Task: estimate the r2SCAN result for V5S6 (P-31c).
Answer: total magnetic moment per atom 0.18 μ_B/atom

Q: What does r2SCAN+rVV10 give for monoclinic Hf₄Co₂Bi₅ (P2/m)?
A: The total magnetic moment per atom is 0.00 μ_B/atom.

Q: What does r2SCAN give for Ni3SnSe2S2 (C2)?
A: The total magnetic moment per atom is 0.00 μ_B/atom.

Q: What does r2SCAN give for orthorhombic Ce₂PtGa (Amm2)?
A: The total magnetic moment per atom is 0.00 μ_B/atom.

Task: estimate the r2SCAN result for Sc3MnPd12 (P4/mmm).
Answer: total magnetic moment per atom 0.28 μ_B/atom

Q: What does r2SCAN give for monoclinic Fr₂EuP₂O₇ (C2/c)?
A: The total magnetic moment per atom is 0.58 μ_B/atom.

Task: estimate the r2SCAN result for VPd8Cu2 (C2/m).
Answer: total magnetic moment per atom 0.09 μ_B/atom

Task: estimate the r2SCAN+rVV10 result for tetragonal K₂MnSnTe₄ (I4̄2m).
Answer: total magnetic moment per atom 0.00 μ_B/atom

Q: What does r2SCAN give for cubic FeCo₁₀B₃ (Fm3̄m)?
A: The total magnetic moment per atom is 1.24 μ_B/atom.

Q: What does r2SCAN give for orthorhombic Zr₈Co₂RhCu (C222)?
A: The total magnetic moment per atom is 0.00 μ_B/atom.

Q: What does r2SCAN give for tetragonal Fe₂NiRh₅ (I4/mmm)?
A: The total magnetic moment per atom is 1.19 μ_B/atom.

Q: What does r2SCAN+U give for RbBaUO4 (I4mm)?
A: The total magnetic moment per atom is 0.00 μ_B/atom.

Q: What does r2SCAN give for monoclinic V₅WRu₆ (P2/m)?
A: The total magnetic moment per atom is 0.00 μ_B/atom.

Q: What does r2SCAN give for rhombohedral Li₄Mn₃VS₈ (R3̄m)?
A: The total magnetic moment per atom is 0.88 μ_B/atom.

Task: estimate the r2SCAN result for orthorhombic Mg₃Rh₁₃ (Amm2).
Answer: total magnetic moment per atom 0.28 μ_B/atom

Task: estimate the r2SCAN result for tetragonal Y₄ZrCo₅ (P4/mmm).
Answer: total magnetic moment per atom 0.00 μ_B/atom

Task: estimate the r2SCAN result for monoclinic Ce₄TiO₄Se₄ (C2/m).
Answer: total magnetic moment per atom 0.31 μ_B/atom

Q: What does r2SCAN+U give for Cs2Mn3CrF12 (R-3m)?
A: The total magnetic moment per atom is 0.94 μ_B/atom.

Q: What does r2SCAN+rVV10 give for tetragonal Rb₂EuCuCl₆ (I4/mmm)?
A: The total magnetic moment per atom is 0.60 μ_B/atom.

Q: What does r2SCAN+U+rVV10 give for triclinic Li₂SrMnCl₈ (P1̄)?
A: The total magnetic moment per atom is 0.00 μ_B/atom.

Task: estimate the r2SCAN result for orthorhombic NaEuVO₄ (Cmcm).
Answer: total magnetic moment per atom 1.00 μ_B/atom

Task: estimate the r2SCAN result for tetragonal NiRh₂Pt (P4mm).
Answer: total magnetic moment per atom 0.00 μ_B/atom

Q: What does r2SCAN+U give for CuTa2O6 (Imm2)?
A: The total magnetic moment per atom is 0.00 μ_B/atom.

Q: What does r2SCAN give for orthorhombic NaPa₂UO₈ (F222)?
A: The total magnetic moment per atom is 0.08 μ_B/atom.

Task: estimate the r2SCAN result for monoclinic Fe₆Rh₅Pt (P2/m).
Answer: total magnetic moment per atom 2.14 μ_B/atom

Q: What does r2SCAN+U give for monoclinic SrCuP₂O₇ (P2₁/c)?
A: The total magnetic moment per atom is 0.00 μ_B/atom.

Task: estimate the r2SCAN+rVV10 result for monoclinic Ba₄PdSeBr₂ (P2/m).
Answer: total magnetic moment per atom 0.19 μ_B/atom

Q: What does r2SCAN give for orthorhombic V₁₂ZnGa₃ (Pmmm)?
A: The total magnetic moment per atom is 0.48 μ_B/atom.

Q: What does r2SCAN give for orthorhombic Zr₅FeAu₂ (Pbam)?
A: The total magnetic moment per atom is 0.00 μ_B/atom.

Task: estimate the r2SCAN result for MnZn2Al (P4/mmm).
Answer: total magnetic moment per atom 0.74 μ_B/atom

Q: What does r2SCAN give for rhombohedral Ce₂H₄S (R3̄m)?
A: The total magnetic moment per atom is 0.29 μ_B/atom.

Q: What does r2SCAN give for Sr2AmNbO6 (P21/c)?
A: The total magnetic moment per atom is 0.60 μ_B/atom.